DFT results

MnPtO4 (C2/m) / r2SCAN+D3(BJ) (remark: doubtful) / hole effective mass (harmonic mean over directions): 1.768 mₑ
AgS2TaO7 (Cmcm), +1.6% biaxial strain in (100), no Poisson relaxation / rev-vdW-DF2 / hole effective mass (harmonic mean over directions): 3.911 mₑ / strain energy Es: 2.459 meV/atom / mean in-plane normal stress in the tension-positive convention: 2.201 GPa
C6H13ClN2 (Cmc21) / r2SCAN+D3(BJ) (remark: doubtful) / hole effective mass (harmonic mean over directions): 7.307 mₑ
GdAlH6 (R-3m) / PBEsol+U+SOC (remark: doubtful) / hole effective mass (harmonic mean over directions): 0.334 mₑ
Pb2Mg6Se4Te3S (Fmm2) / r2SCAN meta-GGA (remark: doubtful) / hole effective mass (harmonic mean over directions): 2.045 mₑ
K4CuAgSbBi (Cm), [001] axis strained uniaxially by +1.5% / EV93 / hole effective mass (harmonic mean over directions): 1.531 mₑ
Ta4Fe2NiPtSn4 (I-4) / DFT (PBEsol) / hole effective mass (harmonic mean over directions): 1.139 mₑ / Hill shear modulus: 82.55 GPa / Young's modulus E in the Hill approximation: 214.6 GPa / C11: 297.8 GPa / C12: 119.0 GPa
Sc2LiAgS4 (Ima2), on the lattice of Sc2LiAgSe4 / DFT (PBEsol) / hole effective mass (harmonic mean over directions): 0.715 mₑ